DFT results

Within PBEsol, a neutral native sulfur interstitial in ordered PbS0.5Se0.5 (space group R-3m) (28-atom simulation cell, with respect to the elemental phases) is found to have a defect formation enthalpy ΔH_f of 1.36 eV.
Within RPBE, the (010) surface of ZnGeN2 (space group P21/c) (12.7 Å film) is found to have an E_vac − E_CBM of 3.95 eV.
Within WC, Ir1 Pt1 Si2 (100) (space group Pmn21) (slab thickness = 7.1 Å) (remark: doubtful: it includes the strain energy of another functional's geometry) is found to have a surface formation energy of 2.14 J m-2.
A sheet of SnGeBi4Te8 (space group C2/m) (2 layers) was studied in HSE06@PBE, where its theoretical E_g equals 0.88 eV.
The (100) surface of ZrO2 (space group Pca21) (13.3 Å film) was studied in PBE, where its VBM depth below vacuum equals 7.20 eV.
A neutral hydrogen interstitial in 4H-zinc sulfide (periodic cell with 32 atoms) was studied in HSE06, where its theoretical max. energy gap near E_F equals 1.797 eV, its theoretical HOMO-LUMO energy gap ΔE_HL equals 1.088 eV, its total spin moment m_s of the cell equals 1 μB and its largest local spin magnetic moment μ_spin equals 0.245 μB. When undoped ZnS (4H, P63mc) is measured, the band gap is 3.85 eV.
ordered Hf0.5Zr0.5Si2 (100) (space group Pmma) (slab thickness = 3.7 Å) was studied in PBE, where its mean nearest-neighbour (NN) spacing equals 2.500 Å, its film thickness (nucleus to nucleus) equals 2.230 Å and its shortest interatomic distance equals 2.365 Å.
Within SevenNet-0 (machine-learned potential), neutral antisite niobium on the titanium sublattice in Mo1 N4 Nb2 Ti1 (space group P2/m) (32-atom simulation cell, with respect to the elemental phases) is found to have a defect formation enthalpy ΔH_f of 1.64 eV.
Within PBEsol, LiGd3Ag4 (space group Im-3m) (remark: doubtful: the cell and its end members may not have kept one structure) is found to have a mixing energy relative to GdAg and LiAg in the Pm-3m structure of 62.18 meV/atom.
Within PBEsol, Co1 Ni1 Si4 (space group P4/mmm) is found to have a lattice parameter a of 3.774 Å, a lattice parameter c of 5.324 Å, a ρ of 5.036 g/cm³, a mean nearest-neighbour (NN) spacing of 2.301 Å and a shortest interatomic distance of 2.296 Å.
Hf3Sb (space group P63/mmc) was studied in PET-MAD-S 1.6 (machine-learned potential), where its lowest zone-center optical phonon frequency (negative if imaginary) equals -39.08 cm^-1.
A thin (110)-oriented layer of Au1 Mg1 (~9 Å thick) was studied in PBE, where its electronic density of states near the Fermi level (within about 0.2 eV) equals 0.367 states/eV per atom.
Within PBEsol, Ge1 Mn3 (111) (space group Pm-3m) (slab thickness = 6.2 Å) is found to have an electronic density of states near the Fermi level (within about 0.2 eV) of 1.398 states/eV per atom, a spin polarization ratio near the Fermi energy of -3.02 % and a largest local spin magnetic moment μ_spin of 2.009 μB.
Within LAK, Fe6 Ge2 Si1 Sn3 (space group P3m1) is found to have an electronic density of states near the Fermi level (within about 0.4 eV) of 0.437 states/eV per atom, a spin polarization ratio near the Fermi energy of -2.33 % and a largest local spin magnetic moment μ_spin of 2.521 μB.
Within PBE, a gallium-on-zinc substitution in O8 Si1 Sn1 Zn4 (space group I-4) (sublattice concentration 1/8) (remark: doubtful: it includes the strain energy of another functional's geometry) is found to have an energy of substitution of 0.34 eV.
GeF2 (space group P41212) was studied in PET-MAD-S 1.6 (machine-learned potential), where its E_f equals -2.19 eV/atom. Measurements on GeF2 (P212121) find a formation enthalpy of -157.35 kcal/mol (298 K).
Within optB86b-vdW, a nanosheet of Hf3 S1 Se5 is found to have a VBM depth below vacuum of 6.52 eV.
Within PBE, Co1 O1 Pd1 Se1 (11-20) (space group R3m) (slab thickness = 4.8 Å) is found to have a surface formation energy of 0.55 J m-2.
Al1 As3 Ga1 In1 (100) (space group Imm2) (slab thickness = 6.2 Å) was studied in HSE06, where its E_vac − E_CBM equals 4.55 eV.
cadmium oxide (110) (space group F-43m) (slab thickness = 10.8 Å) was studied in PBEsol, where its VBM depth below vacuum equals 5.81 eV.
Within PBE+D3(BJ), the (0001) surface of alpha-quartz GeO2 (space group P3221) (7.6 Å film) is found to have a theoretical E_g of 2.56 eV. In experiments on bulk GeO2 (hexagonal, quartz type, P3121), the band gap is 6.6 eV.
Within r²SCAN+D3(BJ), Hg1 Pb1 Te2 (space group R3m) is found to have an orientationally averaged effective hole mass (harmonic average) of 0.422 m_0.
The (100) surface of RuCoGeSi (space group P21) (4.6 Å film) was studied in MACE-MPA-0 (machine-learned potential), where its surface formation energy equals 1.75 J m-2.
Within PBE, the (010) surface of LiBC5 (space group Amm2) (3.8 Å film) is found to have a mean nearest-neighbour (NN) spacing of 1.455 Å, a film thickness (nucleus to nucleus) of 2.563 Å and a shortest interatomic distance of 1.252 Å.